## amorphous HfO2 surface with an OH density of 6.7 nm⁻², reaction O-H* + HfCp(OMe)3 → O-Hf(C5H5)(OMe)2* + MeOH (HfCp(OMe)3 = (cyclopentadienyl)trimethoxohafnium) at a full inhibitor layer of acetic acid (bound by AcOH + OH* → C2H3O2* + H2O; 6.7 per nm²), less one molecule per cell,, A = 1.19 nm², P = 10 Pa
transition-state theory on r2SCAN+rVV10 results
remark: not checked against measurements; a spectator ligand has slipped on or left its metal; an unconfirmed saddle; one patch of a glass that a learned potential made; other bonds change too; with estimated vibrations
Arrhenius activation energy for reaction from the adsorbed state (250 °C): 0.50 eV
log₁₀ of the Arrhenius prefactor for the surface reaction starting from the adsorbed state, in s⁻¹, at 250 °C: 7.0
lg(k/s⁻¹) for the reaction starting from the adsorbed state, 250 °C: 2.3
log10 of the reverse rate constant in s⁻¹ at 250 °C: 9.0
log10 of the reactive sticking coefficient at 250 °C: -8.4

## amorphous SiO2 surface with an OH density of 4.1 nm⁻², reaction RuCpEt(CO)2 → Ru(C5H5)Et(CO)* + CO (RuCpEt(CO)2 = dicarbonyl(cyclopentadienyl)(ethyl)ruthenium) at a full inhibitor layer of bis(dimethylamino)dimethylsilane (bound by SiMe2(NMe2)2 + H* → SiC4H12N* + C2H7N; 2.1 per nm²), less one molecule per cell,, 1.45 nm² periodic slab model
ωB97M-V//r2SCAN+rVV10 results
remark: not checked against measurements; a product has no bond to the surface, and might desorb; one patch of a glass that a learned potential made; the reference layer relaxed to a lower form; the slab has a lower form
energy of the adsorbed products relative to the separated reactants: 0.97 eV
ΔE_r for non-interacting reactants going to non-interacting products: 1.42 eV

## bare (100) face of TiN, tricarbonyl(trimethylenemethane)ruthenium adsorbed on a full inhibitor layer of butylsilane (bound by SiH3(nBu) → SiC4H11* + ½ H2; 5.6 per nm²), 1.78 nm² periodic slab model
r2SCAN+rVV10 results
remark: not checked against measurements; its electronic state is in doubt
molecular E_ads, negative for exothermic adsorption: -0.30 eV